Relaxed structures from a DFT study of interstitial H in amorphous In-Hf oxide (In:Hf = 5:1)

They can include metastable forms and reference structures, such as a clean host or a free molecule. Learned potentials proposed many of the starting structures, and made any amorphous part.

A periodic cell (HHf10In50O95, charge -1), relaxed in r2SCAN:
156
Lattice="12.6214 0 0 0 12.6214 0 0 0 12.6214" pbc="T T T"
O 1.855 0.379 0.044
O 7.887 0.7 0.057
O 2.335 6.541 0.082
O 3.953 8.898 0.23
O 0.548 3.376 0.352
In 9.672 12.272 0.365
In 2.462 2.4 0.556
O 9.586 10.226 0.575
In 2.936 10.822 0.56
In 5.928 0.487 0.693
In 0.546 5.674 0.711
O 12.203 7.761 0.923
O 0.915 10.221 0.903
O 8.37 5.743 0.998
O 5.424 6.111 1.076
In 0.27 12.186 1.125
O 4.505 1.851 1.252
O 11.176 0.605 1.441
O 3.263 4.337 1.359
In 10.202 6.88 1.356
In 11.365 2.895 1.535
In 5.276 3.918 1.521
O 6.815 10.089 1.606
In 3.644 7.227 1.653
O 11.372 5.154 1.802
O 9.312 2.855 1.935
In 6.959 7.361 1.961
O 8.865 8.123 2.322
In 0.235 9.026 2.492
O 3.387 11.403 2.497
O 2.128 2.263 2.638
Hf 8.78 10.075 2.616
O 8.958 12.151 2.64
O 2.24 8.344 2.706
O 6.758 3.337 2.752
In 8.473 4.547 2.782
O 1.049 5.364 2.773
O 5.777 12.532 2.779
O 5.269 8.311 2.973
O 11.055 10.258 2.99
Hf 5.244 10.408 3.068
In 4.03 1.183 3.207
O 0.498 12.351 3.3
Hf 2.696 4.327 3.362
O 11.62 2.28 3.63
In 10.929 12.47 3.621
O 9.871 5.834 3.707
O 3.653 6.11 3.708
O 7.069 6.072 3.698
O 11.724 7.716 3.779
O 4.434 3.211 3.858
Hf 11.983 5.746 3.928
In 7.578 0.276 4.029
O 6.963 10.545 4.084
In 0.926 1.687 4.287
In 2.13 11.2 4.301
H 6.463 1.52 4.571
O 0.802 9.55 4.615
O 9.212 9.717 4.633
In 2.182 7.715 4.666
O 2.802 0.611 4.776
Hf 6.305 3.508 4.754
In 5.39 6.957 4.802
O 4.104 10.341 4.75
O 1.699 3.556 4.941
O 8.321 3.736 4.888
O 9.513 0.902 4.971
In 10.195 2.9 5.129
Hf 11.186 9.3 5.076
In 8.69 6.6 5.243
O 0.894 6.258 5.301
O 11.422 4.611 5.514
O 11.076 11.397 5.507
O 7.124 7.933 5.683
O 5.611 5.065 5.78
Hf 7.578 9.891 5.916
O 3.786 7.822 6.033
O 7.441 12.108 6.059
O 10.213 7.863 6.158
O 0.332 1.009 6.256
O 5.834 2.574 6.533
O 1.974 11.275 6.544
In 1.499 4.711 6.634
In 3.992 10.317 6.833
In 9.416 12.45 6.849
In 2.649 0.726 6.927
In 12.547 11.648 6.959
O 4.427 12.381 7.125
O 8.876 5.758 7.185
O 11.947 9.517 7.175
O 5.978 9.8 7.21
O 10.354 2.821 7.262
In 6.237 0.674 7.356
O 3.335 5.128 7.525
In 10.838 5.163 7.521
O 8.875 10.36 7.51
O 1.945 2.534 7.634
Hf 5.27 4.275 7.66
In 12.317 2.197 7.921
O 1.452 7.099 7.921
Hf 3.608 7.089 7.997
O 11.051 0.152 8.112
O 0.079 4.422 8.093
O 5.511 6.431 8.148
In 10.133 8.641 8.178
O 8.181 0.99 8.366
In 0.969 9.155 8.436
O 3.098 9.186 8.398
O 7.078 4.165 8.507
In 7.504 6.309 8.667
In 8.821 3.045 8.782
O 4.633 2.824 8.928
O 11.16 6.855 8.905
O 0.439 11.194 9.034
In 6.821 9.919 9.084
O 6.272 12.025 9.124
O 8.187 8.278 9.255
O 2.912 0.492 9.534
In 2.612 2.646 9.601
O 10.471 4.122 9.583
In 0.691 6.237 9.648
O 0.359 1.77 9.946
In 11.056 11.61 9.855
O 3.245 6.894 10.017
O 10.583 9.605 10.142
O 1.665 4.463 10.312
O 5.084 9.714 10.316
Hf 7.666 0.322 10.403
In 4.466 11.935 10.357
O 8.236 5.678 10.517
O 0.862 8.398 10.467
O 7.889 2.394 10.558
In 10.236 5.992 10.636
In 1.266 12.378 10.623
In 5.705 3.032 10.736
O 5.301 5.134 10.782
In 3.136 8.776 10.793
O 9.608 0.01 10.875
In 12.199 3.448 10.995
O 7.565 10.725 10.999
O 5.757 0.919 11.142
O 2.646 10.802 11.071
In 3.338 5.236 11.432
O 12.163 5.59 11.381
O 3.555 3.016 11.485
In 8.849 9.102 11.463
O 12.141 11.464 11.695
O 10.206 7.627 11.949
In 12.074 9.148 11.873
In 6.842 5.846 12.019
O 10.58 2.88 12.161
O 7.141 7.986 12.331
In 5.942 9.705 12.306
O 4.857 11.52 12.543
In 8.569 2.804 12.585
O 6.658 3.655 12.57

A periodic cell (Hf10In50O95), relaxed in r2SCAN:
155
Lattice="12.6214 0 0 0 12.6214 0 0 0 12.6214" pbc="T T T"
O 1.886 0.382 0.04
O 7.927 0.677 0.072
O 2.355 6.535 0.096
O 3.983 8.905 0.255
O 0.589 3.378 0.361
In 9.722 12.244 0.357
In 2.502 2.389 0.55
O 9.613 10.194 0.576
In 2.98 10.838 0.587
In 0.548 5.69 0.707
In 5.993 0.453 0.761
O 12.207 7.771 0.935
O 0.973 10.229 0.923
O 8.369 5.712 1.043
O 5.427 6.06 1.086
In 0.308 12.182 1.123
O 4.534 1.807 1.264
O 3.316 4.308 1.337
O 11.222 0.608 1.42
In 10.195 6.886 1.395
In 11.418 2.881 1.523
In 5.339 3.849 1.579
O 6.826 10.282 1.595
In 3.656 7.236 1.654
O 11.386 5.149 1.82
O 9.373 2.8 1.919
In 6.969 7.228 2.005
O 8.803 8.114 2.357
In 0.264 9.036 2.497
O 3.499 11.474 2.51
O 2.147 2.286 2.647
Hf 8.813 10.08 2.6
O 9.026 12.151 2.623
O 2.286 8.39 2.726
O 6.837 3.122 2.81
In 8.536 4.458 2.778
O 1.07 5.408 2.765
O 5.86 0.091 2.995
O 5.353 8.328 2.966
O 11.084 10.259 2.982
Hf 5.288 10.411 3.085
In 4.019 1.233 3.236
Hf 2.704 4.359 3.334
O 0.552 12.353 3.298
In 10.976 12.492 3.606
O 11.632 2.224 3.653
O 6.954 5.839 3.722
O 9.854 5.865 3.672
O 3.665 6.146 3.689
O 4.488 3.294 3.818
O 11.733 7.729 3.786
Hf 11.999 5.766 3.927
In 7.657 0.239 4.036
O 7.005 10.562 4.08
In 0.959 1.695 4.311
In 2.172 11.208 4.308
O 0.818 9.567 4.62
O 9.24 9.765 4.627
Hf 6.34 3.72 4.721
In 2.183 7.738 4.683
O 2.822 0.625 4.803
In 5.37 7.006 4.811
O 4.127 10.312 4.756
O 1.736 3.58 4.93
O 8.372 3.761 4.906
O 9.463 0.925 4.964
Hf 11.203 9.329 5.074
In 10.231 2.896 5.152
O 0.912 6.258 5.303
In 8.737 6.577 5.262
O 11.405 4.64 5.502
O 11.091 11.439 5.496
O 7.167 7.932 5.566
O 5.56 5.151 5.838
Hf 7.6 9.89 5.905
O 7.4 12.176 6.036
O 3.787 7.816 6.06
O 10.211 7.898 6.154
O 0.361 1.012 6.274
O 5.936 2.568 6.34
In 1.551 4.72 6.641
O 1.996 11.262 6.553
In 4.02 10.308 6.846
In 9.406 12.465 6.862
In 2.668 0.699 6.963
In 12.56 11.652 6.963
O 4.462 12.374 7.103
O 8.912 5.778 7.202
O 11.963 9.527 7.175
O 6.009 9.753 7.201
O 10.389 2.801 7.266
In 6.22 0.738 7.404
In 10.874 5.162 7.539
O 8.872 10.382 7.494
O 1.996 2.535 7.626
O 3.365 5.098 7.605
Hf 5.308 4.263 7.663
In 12.355 2.199 7.933
O 1.487 7.091 7.929
Hf 3.639 7.077 8.035
O 11.056 0.138 8.114
O 0.116 4.412 8.081
O 5.541 6.404 8.19
In 10.155 8.638 8.182
O 8.186 0.989 8.37
In 0.996 9.156 8.436
O 3.129 9.179 8.419
O 7.127 4.147 8.458
In 7.537 6.295 8.691
In 8.861 3.026 8.793
O 4.753 2.701 8.859
O 11.187 6.854 8.914
O 0.461 11.193 9.039
In 6.831 9.916 9.088
O 6.284 12.02 9.13
O 8.208 8.276 9.254
O 2.941 0.478 9.517
In 2.677 2.639 9.577
O 10.502 4.123 9.572
In 0.738 6.239 9.665
O 0.395 1.759 9.945
In 11.079 11.598 9.858
O 3.272 6.889 10.05
O 10.598 9.59 10.149
O 1.703 4.445 10.318
O 5.113 9.711 10.342
Hf 7.686 0.297 10.419
In 4.492 11.936 10.386
O 8.256 5.659 10.538
O 0.887 8.4 10.472
O 7.912 2.381 10.562
In 10.265 5.975 10.645
In 1.295 12.373 10.623
In 5.733 2.989 10.755
O 5.323 5.081 10.769
In 3.159 8.782 10.813
O 9.639 0.012 10.877
In 12.259 3.445 10.993
O 7.598 10.713 10.997
O 2.68 10.809 11.092
O 5.799 0.896 11.18
O 12.2 5.59 11.379
O 3.598 2.981 11.458
In 3.369 5.214 11.466
In 8.859 9.07 11.461
O 12.159 11.44 11.707
In 12.087 9.142 11.874
In 6.846 5.822 12.025
O 10.204 7.593 11.975
O 10.62 2.92 12.151
In 5.974 9.707 12.332
O 7.149 7.973 12.377
In 8.613 2.776 12.569
O 6.696 3.635 12.601
O 4.887 11.533 12.572

A periodic cell (HHf10In50O95, charge +1), relaxed in r2SCAN:
156
Lattice="12.6214 0 0 0 12.6214 0 0 0 12.6214" pbc="T T T"
O 1.916 0.431 0.028
O 2.345 6.537 0.004
O 4.885 11.504 0.037
O 7.909 0.695 0.051
O 6.669 3.613 0.146
O 0.603 3.4 0.347
O 3.921 8.935 0.264
In 9.817 12.433 0.274
O 9.626 10.328 0.419
In 2.529 2.422 0.593
In 0.554 5.753 0.659
In 2.956 10.862 0.668
In 5.993 0.433 0.83
O 12.208 7.876 0.8
O 5.358 6.162 0.938
O 8.304 5.783 1.067
O 0.943 10.416 1.092
In 0.34 12.37 1.161
O 4.57 1.82 1.349
O 3.356 4.314 1.334
O 11.233 0.741 1.522
In 11.41 3.043 1.53
In 10.148 6.951 1.458
In 3.618 7.22 1.59
O 11.381 5.272 1.673
In 5.377 3.927 1.781
O 6.777 10.219 1.833
O 9.338 2.838 1.881
In 6.916 7.267 1.966
Hf 8.808 10.152 2.273
O 8.746 8.18 2.428
In 0.22 8.99 2.426
O 8.997 12.22 2.479
O 2.169 8.288 2.601
O 3.442 11.521 2.632
O 2.122 2.276 2.701
O 1.055 5.357 2.698
In 8.428 4.422 2.751
O 5.299 8.258 2.961
O 5.874 12.511 3.04
O 6.967 2.58 3.116
O 10.898 10.189 3.065
In 3.999 1.137 3.28
Hf 2.663 4.352 3.33
O 6.492 5.265 3.262
Hf 5.193 10.373 3.278
O 0.404 12.503 3.383
O 9.786 5.82 3.51
O 3.597 6.13 3.625
O 11.589 7.654 3.646
In 10.895 12.379 3.611
In 7.782 0.783 3.714
O 11.809 3.222 3.688
O 4.502 3.258 3.783
Hf 11.981 5.648 3.854
In 1.968 11.302 4.346
In 0.918 1.876 4.413
O 8.485 10.355 4.394
O 0.647 9.565 4.548
In 2.268 7.905 4.619
O 3.495 9.881 4.637
O 9.693 1.105 4.749
In 5.31 6.777 4.681
H 8.024 11.183 4.664
Hf 6.294 3.563 4.811
O 2.741 0.66 4.892
O 1.762 3.744 5.028
O 8.357 4.034 5.032
Hf 11.238 9.279 4.981
O 6.04 10.168 4.997
In 10.286 3.054 5.199
O 0.856 6.437 5.159
O 7.234 7.42 5.237
In 8.992 6.221 5.391
O 10.86 11.29 5.496
O 11.049 5.107 5.646
O 7.49 12.55 5.674
O 5.538 5.053 5.846
O 9.652 8.357 5.891
O 12.455 1.142 6.034
O 3.859 7.641 6.039
Hf 7.602 9.262 5.958
O 5.844 2.488 6.431
O 1.737 11.277 6.539
In 1.536 5.086 6.62
In 4.295 9.97 6.58
In 9.279 12.386 6.752
In 12.38 11.734 6.896
O 4.555 12.046 6.877
In 2.794 0.418 7.104
O 11.885 9.375 7.106
In 6.234 0.584 7.254
O 10.366 2.925 7.298
O 6.078 9.123 7.359
O 9.142 6.284 7.485
O 8.618 10.344 7.5
O 1.936 2.201 7.584
O 3.375 5.08 7.638
Hf 5.317 4.239 7.724
In 10.921 5.135 7.769
In 12.386 2.198 7.859
O 1.515 7.045 7.879
O 10.895 0.1 8.041
O 0.187 4.316 7.967
Hf 3.71 7.069 8.048
In 10.103 8.547 8.165
O 8.128 0.942 8.349
O 7.26 4.207 8.266
O 5.556 6.32 8.269
In 1.035 9.231 8.284
O 3.153 9.17 8.267
In 8.842 2.965 8.807
In 7.527 6.291 8.805
O 4.729 2.735 8.934
O 11.299 6.894 9.017
O 0.384 11.227 8.985
In 6.832 9.929 9.089
O 6.215 11.996 9.065
O 8.217 8.277 9.375
O 2.975 0.396 9.455
In 2.637 2.628 9.497
O 10.493 4.113 9.657
In 0.833 6.349 9.742
In 11.036 11.634 9.823
O 0.371 1.74 9.921
O 3.237 6.902 10.05
O 10.574 9.617 10.107
O 1.707 4.447 10.262
Hf 7.623 0.278 10.391
O 0.907 8.5 10.385
O 5.078 9.714 10.369
In 4.472 11.874 10.417
O 7.808 2.402 10.551
O 8.271 5.593 10.615
In 1.276 12.38 10.598
In 10.28 6.004 10.719
O 9.608 0.097 10.812
O 5.347 5.01 10.767
In 3.119 8.8 10.829
In 5.639 2.917 10.885
In 12.283 3.442 10.993
O 7.542 10.764 11.007
O 5.759 0.825 11.205
O 2.636 10.827 11.151
O 3.528 2.935 11.437
O 12.229 5.602 11.36
In 8.819 9.085 11.379
In 3.384 5.173 11.452
O 12.117 11.508 11.709
In 12.031 9.2 11.764
O 10.139 7.633 12.01
In 6.823 5.804 12.05
O 10.629 2.852 12.151
O 7.151 8.046 12.405
In 5.913 9.699 12.383
In 8.602 2.793 12.511

A periodic cell (HHf10In50O95, charge +1), relaxed in HSE06:
156
Lattice="12.6214 0 0 0 12.6214 0 0 0 12.6214" pbc="T T T"
O 1.878 0.461 0.015
O 2.358 6.494 0.012
O 4.89 11.504 0.037
O 7.896 0.697 0.064
O 6.673 3.612 0.158
O 0.592 3.405 0.346
O 3.92 8.932 0.259
In 9.779 12.408 0.297
O 9.582 10.322 0.424
In 2.525 2.434 0.599
In 0.558 5.742 0.652
In 2.968 10.854 0.679
In 5.986 0.428 0.837
O 12.217 7.906 0.775
O 5.373 6.181 0.951
O 8.29 5.804 1.079
O 0.995 10.477 1.215
In 0.333 12.385 1.163
O 4.572 1.811 1.353
O 3.375 4.296 1.362
In 10.139 6.951 1.44
O 11.217 0.732 1.484
In 11.395 3.062 1.526
In 3.622 7.205 1.584
O 11.386 5.301 1.666
In 5.382 3.918 1.788
O 6.769 10.198 1.842
O 9.331 2.876 1.869
In 6.911 7.302 1.948
Hf 8.803 10.144 2.289
O 8.751 8.174 2.414
In 0.232 8.978 2.418
O 8.996 12.213 2.49
O 2.166 8.246 2.597
O 3.463 11.516 2.634
O 2.121 2.271 2.701
O 1.05 5.33 2.69
In 8.428 4.442 2.755
O 5.305 8.251 2.976
O 5.88 12.506 3.037
O 6.982 2.55 3.142
O 10.881 10.187 3.08
In 4 1.136 3.275
Hf 2.666 4.341 3.335
O 6.486 5.22 3.257
Hf 5.194 10.373 3.286
O 0.378 12.535 3.396
O 9.79 5.829 3.51
O 3.608 6.116 3.618
O 11.611 7.659 3.648
In 10.888 12.368 3.617
In 7.787 0.766 3.729
O 11.792 3.217 3.681
O 4.507 3.233 3.793
Hf 11.984 5.651 3.849
In 1.957 11.306 4.33
In 0.909 1.876 4.409
O 8.46 10.358 4.405
O 0.655 9.57 4.527
In 2.279 7.902 4.609
O 3.486 9.894 4.644
O 9.703 1.102 4.74
In 5.311 6.76 4.677
H 7.994 11.175 4.679
Hf 6.302 3.552 4.808
O 2.739 0.654 4.87
O 1.755 3.73 5.032
O 8.368 4.039 5.022
Hf 11.254 9.279 4.986
O 6.031 10.172 5.013
O 0.878 6.429 5.147
In 10.28 3.051 5.201
O 7.234 7.408 5.232
In 8.997 6.225 5.386
O 10.872 11.287 5.503
O 11.045 5.108 5.639
O 7.501 12.558 5.688
O 5.555 5.048 5.844
O 9.655 8.36 5.891
O 3.863 7.636 6.019
Hf 7.59 9.248 5.961
O 12.485 1.161 6.071
O 5.856 2.489 6.448
O 1.714 11.316 6.518
In 1.553 5.09 6.606
In 4.298 9.992 6.572
In 9.27 12.345 6.766
In 12.374 11.754 6.908
O 4.546 12.066 6.898
In 2.784 0.431 7.071
O 11.891 9.359 7.112
In 6.239 0.584 7.255
O 10.379 2.924 7.297
O 6.064 9.131 7.365
O 9.135 6.28 7.474
O 8.601 10.332 7.49
O 1.964 2.199 7.611
O 3.387 5.099 7.608
Hf 5.325 4.247 7.723
In 10.91 5.133 7.754
In 12.42 2.243 7.859
O 0.187 4.349 7.942
O 1.526 7.047 7.882
Hf 3.714 7.081 8.031
O 10.863 0.037 8.051
In 10.1 8.54 8.156
O 3.141 9.181 8.226
O 7.268 4.209 8.277
O 5.561 6.315 8.277
In 1.033 9.228 8.281
O 8.127 0.944 8.359
In 8.841 2.961 8.799
In 7.531 6.29 8.803
O 4.725 2.776 8.963
O 11.285 6.885 9.008
O 0.386 11.226 8.986
In 6.824 9.933 9.086
O 6.221 12.002 9.068
O 8.212 8.284 9.358
O 2.973 0.395 9.488
In 2.65 2.612 9.519
O 10.482 4.12 9.637
In 0.821 6.332 9.711
In 11.042 11.619 9.844
O 0.352 1.758 9.913
O 3.263 6.932 10.042
O 10.561 9.608 10.094
O 1.72 4.455 10.235
Hf 7.627 0.282 10.395
O 0.911 8.482 10.363
O 5.069 9.738 10.366
In 4.477 11.885 10.423
O 7.818 2.401 10.557
O 8.268 5.639 10.624
In 1.281 12.359 10.603
In 10.282 5.991 10.707
O 9.613 0.072 10.841
O 5.353 5.011 10.803
In 3.126 8.812 10.826
In 5.637 2.922 10.903
In 12.277 3.439 11
O 7.541 10.752 10.993
O 5.762 0.831 11.204
O 2.642 10.823 11.174
O 12.235 5.598 11.342
In 3.382 5.186 11.405
In 8.808 9.074 11.37
O 3.522 2.952 11.451
In 12.012 9.151 11.708
O 12.153 11.431 11.702
O 10.14 7.626 11.994
In 6.826 5.801 12.065
O 10.613 2.928 12.156
O 7.142 8.061 12.396
In 5.907 9.703 12.373
In 8.597 2.783 12.515

A periodic cell (HHf10In50O95, charge +1), relaxed in r2SCAN:
156
Lattice="12.6214 0 0 0 12.6214 0 0 0 12.6214" pbc="T T T"
O 1.886 0.416 0.008
O 7.928 0.692 0.061
O 6.671 3.618 0.135
O 2.323 6.564 0.069
O 3.936 8.949 0.238
In 9.791 12.364 0.315
O 0.603 3.403 0.363
O 9.644 10.278 0.472
In 2.515 2.403 0.552
In 2.958 10.877 0.611
In 0.534 5.744 0.701
In 6.007 0.452 0.805
O 5.317 6.159 0.898
O 12.172 7.826 0.907
O 8.314 5.726 1.009
O 0.937 10.312 0.966
In 0.319 12.279 1.136
O 4.574 1.848 1.284
O 3.318 4.322 1.295
In 10.137 6.907 1.385
O 11.227 0.69 1.532
In 11.423 2.993 1.545
In 3.611 7.283 1.627
In 5.355 3.947 1.727
O 11.362 5.223 1.731
O 6.826 10.218 1.673
O 9.353 2.834 1.906
In 6.894 7.221 1.935
O 8.718 8.126 2.284
Hf 8.795 10.102 2.386
In 0.235 9.019 2.483
O 3.382 11.539 2.547
O 2.12 2.264 2.646
O 8.962 12.167 2.566
In 8.444 4.426 2.743
O 2.223 8.367 2.735
O 1.037 5.405 2.751
O 5.302 8.248 2.946
O 11.087 10.228 2.93
O 5.826 12.533 2.975
In 3.975 1.142 3.182
O 6.997 2.484 3.191
O 6.503 5.255 3.205
Hf 5.283 10.412 3.177
Hf 2.649 4.347 3.298
O 0.448 12.474 3.365
O 9.752 5.874 3.53
In 10.908 12.34 3.59
O 11.811 3.089 3.721
O 4.5 3.284 3.698
O 3.581 6.128 3.675
O 11.658 7.66 3.813
In 7.714 0.641 3.851
Hf 11.919 5.654 3.887
In 0.905 1.786 4.336
In 2.054 11.232 4.312
O 9.135 9.925 4.417
O 6.643 10.331 4.494
O 0.705 9.57 4.611
Hf 6.268 3.609 4.736
In 5.265 6.898 4.742
In 2.072 7.697 4.68
O 3.9 10.243 4.711
O 2.818 0.624 4.842
O 9.732 1.05 4.81
O 1.847 3.577 4.972
O 8.323 4.057 5.017
Hf 11.066 9.314 4.985
In 10.204 3.045 5.187
O 0.839 6.171 5.293
O 7.217 7.506 5.272
In 8.925 6.22 5.426
O 11 11.358 5.506
O 11.005 5.029 5.626
O 5.532 5.123 5.821
Hf 7.745 9.395 5.841
H 4.612 12.321 5.805
O 7.446 0.078 5.852
O 3.715 7.763 6.064
O 9.708 8.218 6.127
O 0.313 0.973 6.233
O 5.784 2.59 6.39
O 1.967 11.214 6.587
In 1.583 4.72 6.669
In 4.04 10.008 6.741
In 9.334 12.444 6.747
O 4.572 12.284 6.775
In 12.5 11.586 6.928
In 2.606 0.595 7.015
O 11.893 9.413 7.133
O 6.044 9.5 7.124
O 10.37 2.853 7.284
In 6.285 0.845 7.421
O 9.063 6.006 7.484
O 8.691 10.43 7.48
O 2.022 2.466 7.603
Hf 5.32 4.262 7.69
O 3.367 5.06 7.676
In 10.948 5.15 7.739
In 12.327 2.125 7.914
O 10.997 0.114 8.03
O 0.142 4.255 8.036
O 1.466 7.029 7.959
Hf 3.623 7.034 8.08
O 5.529 6.409 8.21
In 10.117 8.618 8.221
O 7.193 4.179 8.344
O 8.205 0.994 8.436
In 0.94 9.119 8.411
O 3.094 9.14 8.418
In 8.867 3.035 8.844
In 7.496 6.315 8.783
O 4.812 2.677 8.892
O 11.273 6.909 8.995
In 6.843 9.995 8.974
O 0.407 11.175 9.012
O 6.188 12.074 9.035
O 8.186 8.313 9.297
O 2.962 0.415 9.359
In 2.695 2.649 9.532
O 10.524 4.111 9.659
In 0.835 6.322 9.817
In 11.043 11.652 9.828
O 0.4 1.728 9.931
O 3.243 6.889 10.091
O 10.576 9.642 10.131
O 1.718 4.445 10.337
O 5.112 9.753 10.307
Hf 7.662 0.294 10.412
In 4.482 11.922 10.404
O 0.889 8.471 10.494
O 7.846 2.43 10.589
O 8.27 5.612 10.573
In 1.286 12.384 10.576
O 5.33 5.023 10.741
In 10.275 6.013 10.684
In 3.149 8.824 10.8
O 9.636 0.104 10.852
In 5.692 2.942 10.853
O 7.572 10.785 10.93
In 12.286 3.437 11.006
O 2.671 10.858 11.1
O 5.785 0.851 11.197
O 3.575 2.931 11.433
O 12.201 5.596 11.396
In 8.816 9.101 11.384
In 3.4 5.191 11.543
O 12.122 11.521 11.706
In 12.036 9.223 11.88
In 6.823 5.811 12.01
O 10.167 7.649 11.969
O 10.646 2.844 12.169
O 7.133 8.015 12.32
In 5.938 9.712 12.324
In 8.62 2.793 12.544
O 4.895 11.523 12.62

A periodic cell (HHf10In50O95, charge +1), relaxed in HSE06:
156
Lattice="12.6214 0 0 0 12.6214 0 0 0 12.6214" pbc="T T T"
O 1.839 0.42 0.008
O 7.889 0.688 0.088
O 6.684 3.635 0.145
O 2.308 6.516 0.082
O 3.914 8.938 0.188
O 0.578 3.398 0.369
In 9.711 12.305 0.382
In 2.5 2.402 0.564
O 9.444 10.274 0.575
In 2.942 10.866 0.569
In 0.509 5.729 0.707
In 5.964 0.421 0.792
O 5.319 6.174 0.912
O 12.168 7.845 0.916
O 8.314 5.796 1.015
O 0.951 10.312 0.969
In 0.288 12.255 1.135
O 4.581 1.842 1.289
O 3.328 4.309 1.321
In 10.134 6.979 1.4
O 11.194 0.653 1.521
In 11.393 2.996 1.549
In 3.604 7.273 1.603
O 6.673 10.237 1.573
In 5.353 3.96 1.716
O 11.336 5.254 1.742
O 9.323 2.877 1.911
In 6.872 7.24 1.917
O 8.678 8.159 2.313
In 0.277 9.021 2.489
Hf 8.529 10.119 2.516
O 3.377 11.44 2.519
O 2.141 2.256 2.646
O 8.962 12.139 2.605
In 8.492 4.503 2.729
O 1.028 5.373 2.746
O 2.236 8.321 2.741
O 5.278 8.233 2.955
O 11.217 10.233 3.003
O 5.791 12.506 2.977
Hf 5.234 10.4 3.132
In 4.015 1.189 3.203
O 6.524 5.197 3.173
O 6.992 2.384 3.272
Hf 2.654 4.341 3.305
O 0.457 12.483 3.364
O 9.765 5.948 3.543
In 10.917 12.29 3.604
O 11.792 3.051 3.709
O 4.519 3.288 3.703
O 3.588 6.113 3.699
In 7.708 0.583 3.89
Hf 11.926 5.659 3.894
O 11.737 7.662 3.856
O 6.891 10.244 4.172
In 0.897 1.767 4.311
In 2.09 11.233 4.315
O 9.246 9.965 4.46
O 0.814 9.549 4.643
Hf 6.31 3.601 4.721
In 2.072 7.651 4.682
O 2.835 0.614 4.813
O 9.738 1.02 4.84
In 5.263 6.898 4.762
O 4.026 10.36 4.766
O 1.855 3.523 4.962
O 8.358 4.078 4.97
Hf 11.138 9.325 5.004
In 10.201 3.027 5.185
O 0.878 6.11 5.295
O 7.219 7.531 5.274
In 8.928 6.244 5.43
O 11.072 11.374 5.545
O 11.006 5.01 5.616
O 5.572 5.124 5.812
Hf 7.799 9.421 5.798
H 4.575 12.305 5.819
O 7.477 12.538 5.853
O 3.724 7.798 6.056
O 9.709 8.23 6.133
O 0.342 0.993 6.261
O 5.864 2.583 6.41
O 1.994 11.257 6.59
In 1.594 4.639 6.661
In 9.39 12.416 6.75
In 4.04 10.028 6.772
O 4.562 12.338 6.787
In 2.606 0.641 6.982
O 6.082 9.615 7.046
In 12.54 11.606 6.97
O 11.909 9.412 7.151
O 10.36 2.846 7.282
In 6.344 0.793 7.368
O 9.049 5.983 7.466
O 8.73 10.422 7.477
O 2.037 2.483 7.622
O 3.374 5.074 7.608
Hf 5.339 4.269 7.681
In 10.935 5.146 7.73
In 12.309 2.129 7.927
O 0.123 4.246 8.008
O 1.456 7.04 7.98
O 11.012 0.107 8.067
Hf 3.602 7.022 8.065
O 5.523 6.407 8.215
In 10.107 8.637 8.227
O 8.22 0.995 8.427
O 7.195 4.191 8.375
In 0.928 9.106 8.424
O 3.078 9.14 8.398
In 8.858 3.039 8.845
In 7.498 6.329 8.774
O 4.77 2.766 8.93
In 6.864 10.012 8.937
O 11.246 6.905 8.986
O 0.404 11.165 9.031
O 6.197 12.091 9.022
O 8.172 8.325 9.27
O 2.947 0.44 9.383
In 2.69 2.653 9.552
O 10.508 4.122 9.654
In 0.815 6.309 9.807
O 0.371 1.739 9.938
In 11.033 11.649 9.863
O 3.249 6.9 10.08
O 10.555 9.646 10.144
O 5.099 9.778 10.239
O 1.713 4.454 10.319
Hf 7.659 0.302 10.412
In 4.477 11.948 10.372
O 0.885 8.45 10.488
O 7.848 2.427 10.594
O 8.267 5.668 10.574
In 1.281 12.384 10.579
In 10.269 6.029 10.683
O 5.323 5.032 10.799
In 3.153 8.838 10.753
O 9.619 0.068 10.908
In 5.681 2.959 10.866
O 7.554 10.779 10.896
In 12.257 3.433 11.021
O 2.661 10.855 11.068
O 5.782 0.87 11.176
O 12.191 5.592 11.389
In 8.803 9.126 11.428
O 3.552 2.945 11.456
In 3.38 5.195 11.519
O 12.125 11.456 11.708
In 12.058 9.196 11.862
In 6.829 5.826 12.015
O 10.17 7.671 11.973
O 10.618 2.887 12.188
In 5.897 9.711 12.245
O 7.106 8.028 12.3
O 4.852 11.538 12.546
In 8.602 2.762 12.557
